Calculated properties

According to HSE06 + spin-orbit coupling, electrons in SrCaZnSbAs (Cmc21) has a maximum S²σ/τ at room temperature of 4.0 ×10¹⁰ W/(m K² s), a maximum S²σ/τ at 600 K of 11 ×10¹⁰ W/(m K² s) and a maximum S²σ/τ at 900 K of 23 ×10¹⁰ W/(m K² s).
At the HSE06 + spin-orbit coupling level, p-type transport in BaCuFSe (P4/nmm, #129) shows a maximum S²σ/τ at room temperature of 7.5 ×10¹⁰ W/(m K² s), a maximum S²σ/τ at 600 K of 21 ×10¹⁰ W/(m K² s) and a maximum S²σ/τ at 900 K of 35 ×10¹⁰ W/(m K² s).
According to HSE06 + spin-orbit coupling, p-type transport in B6Ba (Pm-3m, #221) has a maximum S²σ/τ at room temperature of 14 ×10¹⁰ W/(m K² s), a maximum S²σ/τ at 600 K of 42 ×10¹⁰ W/(m K² s) and a maximum S²σ/τ at 900 K of 75 ×10¹⁰ W/(m K² s).
At the r2SCAN + spin-orbit coupling level, electron transport in AsLuSe (Pnma, #62) (remark: The undoped crystal's own electrons and holes change the coefficient by 10 μV/K or more up to 10¹⁹ per cm³ at 300 K, up to 10²⁰ at 600 K and up to 10²⁰ at 900 K, and the second set's often at heavier doping and lower temperature too. Those values hang on the gap, and on giving electrons and holes the same relaxation time. r2SCAN usually makes a gap too narrow) shows a highest power factor normalised by the relaxation time at 900 K with a Seebeck coefficient of magnitude no less than 100 microvolts per K of 120 ×10¹⁰ W/(m K² s).
At the HSE06 + spin-orbit coupling level, electron transport in B2C2Sr (I4/mcm, #140) shows a maximum S²σ/τ at room temperature of 6.9 ×10¹⁰ W/(m K² s), a maximum S²σ/τ at 600 K of 23 ×10¹⁰ W/(m K² s) and a maximum S²σ/τ at 900 K of 53 ×10¹⁰ W/(m K² s).
According to r2SCAN + spin-orbit coupling, electron transport in Ag6F8Mg (R-3, #148) (remark: The undoped crystal's own electrons and holes change the coefficient by 10 μV/K or more up to 10¹⁸ per cm³ at 900 K, and the second set's often at heavier doping and lower temperature too. Those values hang on the gap, and on giving electrons and holes the same relaxation time. r2SCAN usually makes a gap too narrow. HSE06 gives these bands a gap of 2.28 eV) has a maximum S²σ/τ at room temperature of 3.0 ×10¹⁰ W/(m K² s), a maximum S²σ/τ at 600 K of 8.4 ×10¹⁰ W/(m K² s) and a maximum S²σ/τ at 900 K of 15 ×10¹⁰ W/(m K² s).
At the r2SCAN + spin-orbit coupling level, p-type transport in GaLiMg2 (Fm-3m, #225) (remark: The undoped crystal's own electrons and holes change the coefficient by 10 μV/K or more up to 10²¹ per cm³ at 300 K, up to 10²¹ at 600 K and up to 10²¹ at 900 K, and the second set's often at heavier doping and lower temperature too. Those values, of which some even have their sign reversed, hang on the overlap, and on giving electrons and holes the same relaxation time. r2SCAN can close a real gap. HSE06 gives these bands no gap) shows a maximum S²σ/τ at room temperature of 0.20 ×10¹⁰ W/(m K² s), a maximum S²σ/τ at 600 K of 0.88 ×10¹⁰ W/(m K² s) and a maximum S²σ/τ at 900 K of 2.2 ×10¹⁰ W/(m K² s).
According to r2SCAN + spin-orbit coupling, electron transport in β-C2O4Rb2 has a maximum S²σ/τ at room temperature of 5.0 ×10¹⁰ W/(m K² s), a maximum S²σ/τ at 600 K of 12 ×10¹⁰ W/(m K² s) and a maximum S²σ/τ at 900 K of 18 ×10¹⁰ W/(m K² s).
At the r2SCAN + spin-orbit coupling level, electron transport in Ba2CaS4Sn (P2/m, #10) shows a maximum S²σ/τ at room temperature of 10 ×10¹⁰ W/(m K² s), a maximum S²σ/τ at 600 K of 29 ×10¹⁰ W/(m K² s) and a maximum S²σ/τ at 900 K of 53 ×10¹⁰ W/(m K² s).
At the HSE06 + spin-orbit coupling level, electron transport in wollastonite (CaO3Si) (P-1, #2) shows a maximum S²σ/τ at room temperature of 2.9 ×10¹⁰ W/(m K² s), a maximum S²σ/τ at 600 K of 8.1 ×10¹⁰ W/(m K² s) and a maximum S²σ/τ at 900 K of 15 ×10¹⁰ W/(m K² s).
According to HSE06 + spin-orbit coupling, electron transport in F6Rb2Ti (P6_3mc, #186) (remark: The electrons are so heavy that they may hop rather than move in bands, which the calculation assumes) has a maximum S²σ/τ at room temperature of 3.1 ×10¹⁰ W/(m K² s), a maximum S²σ/τ at 600 K of 2.0 ×10¹⁰ W/(m K² s) and a maximum S²σ/τ at 900 K of 1.4 ×10¹⁰ W/(m K² s).
According to hybrid DFT (HSE06), electrons in HoPtSb (F-43m) has a maximum S²σ/τ at room temperature of 23 ×10¹⁰ W/(m K² s), a maximum S²σ/τ at 600 K of 63 ×10¹⁰ W/(m K² s) and a maximum S²σ/τ at 900 K of 110 ×10¹⁰ W/(m K² s).